Q: What does DFT-PBEsol give for neutral antisite In on the Bi sublattice (In<sub>Bi</sub>) (site 2 of 2) in tetragonal In<sub>12</sub>SnBi<sub>3</sub> in P4/mmm (periodic cell with 32 atoms) (remark: doubtful)?
A: The near-Fermi-level density of states (DOS, window half-width ≈ 0.4 eV) is 0.465 states/eV per atom.